First-principles data

Cs2LiVI6 (space group P-3m1)
functional: r²SCAN+rVV10
V/N: 38.3 Å³ per atom